Simulation summary

marcasite-type OsAs2 (010) surface by r2SCAN meta-GGA => surface energy γ 1.64 J m-2
BeOsGe [Fdd2, no. 43] by r2SCAN meta-GGA => magnetization M 0.00 μ_B/atom
BeCaAsF [P4/nmm, no. 129], temperature: 300 by Boltzmann equation in PET-MAD, on a structure that the potential relaxed and DFT didn't => average κL at room temperature (MLIP, BTE) 10.63 W/mK, BTE-calculated κ_latt in the direction of easiest heat flow at room temperature (ML interatomic potential) 13.03 W/mK, phonon thermal conductivity κph in the direction where it is lowest, from the Boltzmann equation with an ML potential at room temperature 5.82 W/mK, lattice thermal conductivity anisotropy ratio κ_max/κ_min at room temperature (BTE, machine-learned potential) 2.24, κL,avg (300 K, isotopically pure, BTE, MLIP) 10.70 W/mK, mean relative phonon linewidth at room temperature (BTE, machine-learning potential) 1.16 %
ilmenite-type sodium niobate [R-3, no. 148] by r²SCANh => static k value 13.8; vs lab value: NaNbO3 (Pbcm): static permittivity 600 (single crystal)